Computed values

CsAgS₃ in C2/c, Sb replacing S (Sb_S) (6-fold site), 1 in 24 / rev-vdW-DF2 / calculated gap between the highest occupied and lowest unoccupied levels 0.384 eV
Gd7RuI12 in R-3 / GGA-PBEsol / calculated gap between the highest occupied and lowest unoccupied levels 0.000 eV
TiSi2-type RuAl₂, Ga replacing Ru (Ga_Ru), 1 in 8 / HSE / calculated gap between the highest occupied and lowest unoccupied levels 0.000 eV
WMo3S4Te4 in Pmm2, neutral Mo vacancy (next to 2 S), 24-atom cell / r2SCAN+rVV10 / calculated gap between the highest occupied and lowest unoccupied levels 0.000 eV
high-temperature tetragonal NbPO₅, Sn replacing Nb (Sn_Nb), 1 in 4 / DSH / calculated gap between the highest occupied and lowest unoccupied levels 3.548 eV / total magnetization of the cell 1 μ_B / largest local spin magnetic moment μ_spin 0.804 μ_B
Ag₂Sn₃Se₈ in C2/m, neutral Ag on the Sn site (Ag_Sn) (site 1 of 2), 26-atom cell / mTASK / calculated gap between the highest occupied and lowest unoccupied levels 0.000 eV
Hf₂Zr₂SSe₇ in P3m1, neutral vacancy on the S sublattice (V_S), 48-atom cell / HSE06+D3(BJ) (remark: doubtful: the moment doesn't fit the electron count, so bands are partly filled on this k-mesh) / calculated gap between the highest occupied and lowest unoccupied levels 0.000 eV / total magnetization of the cell 1.5 μ_B / largest local spin magnetic moment μ_spin 0.168 μ_B
Cd₄Zn₃S₄Se₃ in R3m, P replacing S (P_S) (site 3 of 4), 1 in 12 / HSE / calculated gap between the highest occupied and lowest unoccupied levels 0.000 eV
delafossite AgInO2 in R-3m, Fe substituting for In, 14.3% Fe / PBEsol+SOC / calculated gap between the highest occupied and lowest unoccupied levels 0.000 eV
MgIn2GeN4 in I-42m, Sb substituting for Mg, 1 in 4 / PBEsol+D3(BJ) / calculated gap between the highest occupied and lowest unoccupied levels 0.000 eV
Cs2SnBr2Cl4 in I4/mmm, Se substituting for Br, 1 in 8 / DD-r2SCANH / calculated gap between the highest occupied and lowest unoccupied levels 3.487 eV / total magnetization of the cell 1 μ_B / largest local spin magnetic moment μ_spin 0.558 μ_B
3R β-CuCNS, Nb replacing Cu (Nb_Cu), 1 in 8 / SCAN0 / calculated gap between the highest occupied and lowest unoccupied levels 2.142 eV
Ruddlesden-Popper Ba₂SnO₄ in I4/mmm, Bi replacing Sn (Bi_Sn), 1 in 5 / DD-RSH-CAM / calculated gap between the highest occupied and lowest unoccupied levels 2.175 eV / total magnetization of the cell 1 μ_B / largest local spin magnetic moment μ_spin 0.285 μ_B
In₇GaAs₇Sb in Cm, neutral In on the As site (In_As) (site 5 of 5), 32-atom cell / HSE / calculated gap between the highest occupied and lowest unoccupied levels 0.000 eV
MoVTe₄ in P3̄m1, Al replacing vanadium (Al_V), 1 in 6 / HSE / calculated gap between the highest occupied and lowest unoccupied levels 0.000 eV / total magnetization of the cell 6 μ_B / largest local spin magnetic moment μ_spin 1.923 μ_B
Sn₄S₆SeTe in Cm, Ga replacing Sn (Ga_Sn) (next to 5 S and 1 Te), 1 in 8 / PBEsol+D3(BJ) / calculated gap between the highest occupied and lowest unoccupied levels 0.000 eV
SrO₆Cl₂ in Fdd2, S replacing Cl (S_Cl), 1 in 8 / HSE / calculated gap between the highest occupied and lowest unoccupied levels 3.175 eV / total magnetization of the cell 1 μ_B / largest local spin magnetic moment μ_spin 0.240 μ_B
InGa₆As₇ in Cm, neutral vacancy on the Ga sublattice (V_Ga) (site 5 of 6), 42-atom cell / r²SCAN (remark: doubtful: the moment doesn't fit the electron count, so bands are partly filled on this k-mesh) / calculated gap between the highest occupied and lowest unoccupied levels 0.000 eV
Ba₅SnS₆ in C2/m, neutral native Ba interstitial (Baᵢ), 36-atom cell / optB88-vdW / calculated gap between the highest occupied and lowest unoccupied levels 0.800 eV
RaCd₂As₂ in P3̄m1, Si replacing As (Si_As), 25% Si / HSE / calculated gap between the highest occupied and lowest unoccupied levels 0.000 eV
Ag₆GeSO₈ in I4₁/amd, Te replacing Ag (Te_Ag) (5-fold site), 1 in 12 / r2SCAN+D3(BJ)-ATM / calculated gap between the highest occupied and lowest unoccupied levels 0.137 eV
pyrite-type MgSe₂ in Pa3̄, I replacing Se (I_Se), 1 in 16 / GGA-PBEsol / calculated gap between the highest occupied and lowest unoccupied levels 0.268 eV
rock-salt CdS in Fm-3m / BLYP / calculated gap between the highest occupied and lowest unoccupied levels 0.181 eV
Ti₄AlN₃ MAX phase, B replacing N (B_N) (site 2 of 2), 16.7% B / DFT-LDA / calculated gap between the highest occupied and lowest unoccupied levels 0.000 eV
Sn₃PtS₆Se₂ in P3m1, As replacing Se (As_Se) (next to 3 Pt), 1 in 6 / r²SCAN / calculated gap between the highest occupied and lowest unoccupied levels 0.000 eV
RuPdGeSi in Pmn2₁, Pb replacing Si (Pb_Si), 1 in 8 / PBE0-1/3 / calculated gap between the highest occupied and lowest unoccupied levels 0.000 eV
Pb₈Sn₈Se₄SbTe₁₁ in R3m / WC / calculated gap between the highest occupied and lowest unoccupied levels 0.000 eV
WO₃ in P4̄2₁m, Al replacing W (Al_W), 1 in 8 / DSH / calculated gap between the highest occupied and lowest unoccupied levels 2.176 eV / total magnetization of the cell 3 μ_B / largest local spin magnetic moment μ_spin 1.131 μ_B
ScPSe in P4/nmm, As replacing P (As_P), 6.25% As / HISS / calculated gap between the highest occupied and lowest unoccupied levels 0.030 eV
In₅AlN₅As in P3m1 / HSE / calculated gap between the highest occupied and lowest unoccupied levels 0.000 eV
LaAgSb in P6₃/mmc, Si replacing Sb (Si_Sb), 1 in 12 / GGA-PBEsol / calculated gap between the highest occupied and lowest unoccupied levels 0.000 eV
alpha-PbO2-type SnO2 in Pbcn, P substituting for O, 1 in 16 / GGA-PBEsol / calculated gap between the highest occupied and lowest unoccupied levels 0.000 eV